DD-PBE0 on HSE06 geometries gives the carbon–carbon complex (C(B)–C(B)) in cubic boron nitride (charge +1, spin 1/2, about Cs symmetry, nucleus: B with 4 N at 1.55 to 1.57 Å, 2.35 Å from the atom with the most spin, mean of 2 alike) an isotropic ¹¹B hyperfine coupling a of 19.0 MHz, an axial ¹¹B hyperfine coupling b (A∥ = a + 2b) of 1.56 MHz, a quadrupole coupling eQVzz/h of ¹¹B of 0.40 MHz and a net spin on the atom (in its Voronoi cell) of 0.020 electrons.
r2SCAN meta-GGA predicts that interstitial H near the interface of SiO2 on relaxed Si0.25Ge0.75(001) (1.0 Å into amorphous SiO2 from interface 2, bonded to 1 Ge + 1 Si at charge +1 and to 1 Si at charge -1) (remark: one site in one model; its depth differs with its charge; the same calculation in HSE06 missed its lab check) has an effective correlation energy U (charge 0) of -0.17 eV.
HSE06+rVV10 on r2SCAN+rVV10 geometries predicts that single Sc atom on suspended h-BN monolayer with a tetravacancy centred on one N whose 6 edge atoms are each terminated by one H (remark: not checked against measurements; a trap on the path costs more to leave) has a barrier to pass through the sheet from where it lands of 1.04 eV.
transition-state theory with Eckart tunneling on r2SCAN-D4//ωB97X-D3(BJ) gives the gas-phase protolysis TaH3Cp2 + CH3SH → TaH3(CH3S)Cp + CpH (remark: the same calculation in ωB97M-V missed its lab check on rates; part of the path wasn't followed, so the barrier may be higher) a log10 of the rate constant in cm³ molecule⁻¹ s⁻¹ (100 °C, high-pressure limit) of -34.5, a log10 of the rate constant in cm³ molecule⁻¹ s⁻¹ (200 °C, high-pressure limit) of -30.2, a log10 of the rate constant in cm³ molecule⁻¹ s⁻¹ (300 °C, high-pressure limit) of -27.3 and a log10 of the rate constant in cm³ molecule⁻¹ s⁻¹ (400 °C, high-pressure limit) of -25.3.
HSE06 on r2SCAN geometries gives a Zn atom (bonded to 4 O and 1 H; to 5 O without the defect; 1.69 Å from the defect) at interstitial H (charge -1; as H on metal; nearest metals Zn at 1.7 Å, Zn at 1.7 Å, Zn at 2.5 Å, Zn at 2.7 Å and In at 3.0 Å) in amorphous phase of In-Ga-Zn-O with 2:1:3 cation stoichiometry (remark: such values missed their lab check; a learned potential made the glass; usually not the lowest form at this charge; includes a lasting rearrangement of the glass) a quadrupole coupling C_Q of ⁶⁷Zn of -10.9 MHz.
HISS predicts that vanadium on the yttrium site in bixbyite yttrium oxide (at the Y site with 6 O neighbors (average distance 2.28 Å), spin moment 2 μB in the 0 charge state and 3 μB in the -1 charge state) (remark: the host also self-traps holes; such values missed their lab check) has an emission width at 0 K (hole capture at charge -1) of 0.66 eV.
r2SCAN meta-GGA gives P substituting for Si at the coincidence interface of tetragonal MoSi2(110) with O-terminated α-quartz SiO2(0001) (one solute atom per 1.59 nm², matched at 9:7 surface cells, rotated by 19°, SiO2 strained by 4.4% and 4%) (remark: not checked against measurements; an idealized interface, with no sites tried inside the SiO2; the partner has distorted) a segregation energy from a substitutional site in bulk MoSi2 (negative if bound) (most stable site) of -0.63 eV.
r2SCAN meta-GGA gives vacancy-assisted indium migration in ditantalum nitride (P-31m, no. 162) (on the Ta sublattice, in a pair with one Ta vacancy) a Bader charge of In (in the lowest state) of 0.36 e, a magnetic moment of In (in the lowest state) of 0 μB, a relaxation volume (in the lowest state) of -0.2 Å³, a shortest In-N distance (in the lowest state) of 2.33 Å and a shortest In-Ta distance (in the lowest state) of 2.89 Å.
PBEsol ΔSCF on r2SCAN geometries gives the carbon–zirconium complex (C(Al)–Zr(Al)) in α-alumina (charge +2, atom: C with 3 O at 1.30 Å, part of the defect) (remark: such values missed their lab check; less sure, as charge may have moved towards the hole) a core-level C 1s binding-energy shift (relative to C on Al's site at charge +1) of 0.32 eV.
LAK on r2SCAN geometries predicts that an O atom (neighbours Ga at 1.78 Å (which has 4 O), Ga at 1.86 Å (5 O); 2.41 Å from the defect) at an O vacancy (charge +2; the missing O was bonded to 3 Ga; nearest metals Ga at 1.9 Å, Ga at 2.2 Å, Ga at 2.8 Å, Ga at 3.0 Å and Ga at 3.3 Å) in amorphous In-Ga-O with In:Ga = 1:5 (remark: such values missed their lab check; a learned potential made the glass; includes a lasting rearrangement of the glass) has a quadrupole coupling C_Q of ¹⁷O of 3.92 MHz and a field-gradient asymmetry η of 0.62.
harmonic transition-state theory on r2SCAN+rVV10//rev-vdW-DF2 gives the reaction Ni(iPr-amd)2* → Ni(iPr-amd)* + iPr-amd* on Ni/Si-terminated NiSi(111) precovered with 1.3 N(CH3)2 per nm² (1.54 nm² cell, iPr-amd: N,N'-diisopropylacetamidinate) (remark: the same calculation in rev-vdW-DF2 missed its lab check on clean surfaces' barriers; the surface itself rearranges; the layer rearranges into a higher form than its reference, and a lower one may exist; DFT didn't follow the whole path; may be too fast, as any rise to the separated fragments isn't counted) a log10 of the reaction probability per collision from the gas (300 °C, if the layer doesn't block it) of 0.0.
LAK on r2SCAN geometries gives a Ga atom (with a share of the trapped electrons; neighbours O at 1.88, 1.88 and 1.95 Å; nearest metal Ga at 2.43 Å; 2.11 Å from the defect) at an O vacancy holding one H (charge -1; as H on metal; the missing O was bonded to 1 Ga and 3 Zn; nearest metals Zn at 1.9 Å, Zn at 2.0 Å, Ga at 2.1 Å, Zn at 2.7 Å and Ga at 2.8 Å) in amorphous phase of In-Ga-Zn-O with 1:3:6 cation stoichiometry (remark: such values missed their lab check; a learned potential made the glass; metals trap two of the electrons, and in HSE06 such forms are almost never as stable as charge +1; the sign means little, as η is near 1) a quadrupole coupling C_Q of ⁷¹Ga of -30.7 MHz and a field-gradient asymmetry η of 1.